compound & space group & system & method & remark & result & measured \\
\hline
TlBiS2 & R-3m & - & HSEsol & - & calculated smallest direct band-gap energy E$_g$,dir 0.69 eV; density 7.56 g/cm³; E$_{compound}$ − E$_{competing}$ phases -16 meV per atom & band gap 0.4 eV \\
tetragonal SnS$_2$ & I$\bar{4}$2d & - & r²SCAN+rVV10 & - & density 3.74 g/cm³; E$_{compound}$ − E$_{competing}$ phases 108 meV per atom; E$_{coh}$ per atom 3.62 eV atom⁻¹ & SnS2 (P-3m1): density 4.5 g/cm³ (288 to 298 K), cohesive energy 3.49 eV per atom (heats of formation) \\
hexagonal Ba$_2$CuZn & P6$_3$/mmc & - & vdW-DF-cx & - & density 4.77 g/cm³; N(E$_F$) 0.87 per eV per atom & - \\
orthorhombic Co$_3$Pd$_5$ & Cmmm & - & r2SCAN & - & formation energy per atom 0.02 eV atom⁻¹ & - \\
AgPd2F5 & C2/m & - & HSE06 & - & calculated bandgap 2.42 eV & - \\
FeTa2O6 & P42/mnm & (110) surface & r2SCAN & - & surface energy 0.99 J/m^2 & - \\
tetragonal ZnGa$_2$SiAs$_4$(102) & I$\bar{4}$2m & - & RPBE & on (102), next to As and Ga & dissociative adsorption barrier of gas-phase H$_2$ (RPBE) 0.803 eV; H$_2$ dissociation TS energy (RPBE) 0.80 eV; DFT-RPBE energy of side-by-side H$_2$ dissociation products -0.04 eV & - \\
L12 Pd$_3$Sn(221) & Pm$\bar{3}$m & - & r²SCAN+rVV10 & - & surface energy 1.76 J/m^2 & - \\
cubic Ti$_6$Pd$_7$Al$_{16}$(331) & Fm$\bar{3}$m & - & r2SCAN & - & surface energy 1.72 J/m^2 & - \\
hexagonal ErRhPb(11$\bar{2}$1) & P$\bar{6}$2m & - & RPBE & - & ΔE_H (RPBE) -0.385 eV; E$_{ads}$ of CO (RPBE) -1.55 eV; ΔE(*H) − ΔE(*CO) (GGA-RPBE) 1.16 eV & - \\
cubic Nb$_3$Co$_3$C(110) & Fd$\bar{3}$m & - & r2SCAN & - & surface energy 2.63 J/m^2 & - \\
orthorhombic Ag$_5$SiO$_4$ & Pnnm & - & HSEsol & - & calculated bandgap 1.60 eV & - \\